First-principles data

Crystal  Space group  Method  Result
RbAsF6  R-3  r2SCAN meta-GGA  elastic constant (C11) 36.8 GPa; elastic constant (C12) 10.7 GPa; elastic constant (C13) 7.4 GPa; elastic constant (C33) 41.6 GPa; elastic constant (C44) 5.7 GPa; elastic constant (C14) 1.5 GPa
Ag₃Au₂Zn₄  C2/m  r2SCAN meta-GGA  states at the Fermi level per eV per atom of its element (Ag 4d) 0.038; states at the Fermi level per eV per atom of its element (Au 5d) 0.057; states at the Fermi level per eV per atom of its element (Zn 3d) 0.005
K₂GdIrO₆  Fm3̄m  r2SCAN meta-GGA  interband ε2 (3 eV) 1.6; interband ε2 (5 eV) 0.10
ZnAlSn₂As₄  I4̄2m  r2SCAN+rVV10  nearest neighbours (Al–As) 2.47 Å; nearest neighbours (Zn–As) 2.47 Å; nearest neighbours (Sn–As) 2.66 Å
Ca₆As₂PN  P2₁/c  r2SCAN+rVV10  electron mass (along b) 0.31 m_e; electron mass (along a) 0.37 m_e; electron mass (normal to the ab plane) 0.66 m_e
Tb₄RhIn  F4̄3m  r2SCAN meta-GGA  states at the Fermi level 0.56 per eV per atom
Cu₃Au₇  C2/m  r2SCAN meta-GGA  mean interband ε2 from 800 to 2500 nm 14
CaY₂GaN  P4/mmm  r2SCAN meta-GGA  bulk modulus 83 GPa
YZr₂Al₂  P4/mbm  r2SCAN meta-GGA  field gradient Vzz (Y) 9.88 ×10²¹ V/m²; field gradient's asymmetry (Y) 0.00; field gradient Vzz (Zr) -12.3 ×10²¹ V/m²; field gradient's asymmetry (Zr) 0.57; quadrupole coupling size (Zr) 52.1 MHz; highest NQR line (Zr) 14.8 MHz
Cs₂ZrW₃O₁₂  C2  r2SCAN meta-GGA  hole mass (at 6° from the normal to the ab plane) 1.7 m_e; hole mass (along b) 6.8 m_e; hole mass (at 6° from a) 7.5 m_e
Ir₃Ga₂S₂  R3̄m  r2SCAN meta-GGA  electrons per atom (filled shells, Ir 5d) 7.9; band centre from the Fermi level (filled shells, Ir 5d) -2.97 eV; electrons per atom (filled shells, Ga 4s) 1.3; band centre from the Fermi level (filled shells, Ga 4s) -6.67 eV; electrons per atom (filled shells, Ga 4p) 1.9; band centre from the Fermi level (filled shells, Ga 4p) -4.09 eV
Fe₃Ru  Pmmn  r2SCAN meta-GGA  field gradient Vzz (Ru) -2.40 ×10²¹ V/m²; field gradient's asymmetry (Ru) 0.47; quadrupole coupling size (Ru) 26.7 MHz; highest NQR line (Ru) 7.70 MHz
Sc₂Fe₃Ge  P6₃/mmc  r2SCAN meta-GGA  reflectance (450 nm) 53 %; reflectance (550 nm) 54 %; reflectance (633 nm) 57 %; reflectance (650 nm) 58 %
RbNaYCl₅  C2/c  HSE06 hybrid DFT  calculated least direct gap 6.26 eV; calculated band gap with spin-orbit coupling 6.26 eV
Pd3Bi2S2  I213  r2SCAN meta-GGA  interband ε2 (0.5 eV) 56; interband ε2 (0.75 eV) 38; interband ε2 (1 eV) 36; interband ε2 (1.25 eV) 28; interband ε2 (1.5 eV) 22; interband ε2 (2 eV) 16
ZrVAl  Imma  r2SCAN meta-GGA  electrons per atom (filled shells, Zr 4d) 3.0; band centre from the Fermi level (filled shells, Zr 4d) -1.59 eV; electrons per atom (filled shells, V 3d) 3.9; band centre from the Fermi level (filled shells, V 3d) -1.37 eV; electrons per atom (filled shells, Al 3p) 2.5; band centre from the Fermi level (filled shells, Al 3p) -2.60 eV
CsAgYCl₆  C2  r2SCAN+rVV10 shifted to the HSE06 gap  refractive index at 589 nm (at 34° from a) 1.50; refractive index at 589 nm (at 39° from c) 1.90; refractive index at 589 nm (along b) 1.97
K₂MnTe₂  Ibam  r2SCAN+rVV10  electron density of states mass 5.1 m_e; effective density of conduction states at 300 K 2.9e+20 per cm³; distance to the next conduction band of its spin 0.00 eV; hole mass 4.5 m_e; hole density of states mass 6.9 m_e; effective density of valence states at 300 K 4.6e+20 per cm³
Rb₂EuMgSb₂  P4̄m2  r2SCAN+rVV10  net moment 0.0 μB/atom
HfTiCo2Cu2Al2  P-4m2  r2SCAN meta-GGA  electrons per atom (filled shells, Cu 3d) 9.6; band centre from the Fermi level (filled shells, Cu 3d) -3.90 eV; electrons per atom (filled shells, Al 3p) 2.7; band centre from the Fermi level (filled shells, Al 3p) -3.43 eV
NaGaSiO₄  P6₃  r2SCAN meta-GGA  bulk over shear modulus 1.54; longitudinal sound speed 5.45 km/s; transverse sound speed 3.22 km/s; mean sound speed 3.57 km/s; Debye temperature 452 K; minimum lattice thermal conductivity 1.2 W/(m K)
Na₂NpHfN₄  P2/m  r2SCAN meta-GGA  volume 14 Å³/atom
KIrO3  Pn-3  r2SCAN meta-GGA  log moment slope with log volume 3.22; hydrostatic bulk modulus 103 GPa
Sc₈AsSe₃S₄  R3̄m  r2SCAN meta-GGA  interband ε2 (3 eV) 3.7; interband ε2 (5 eV) 7.5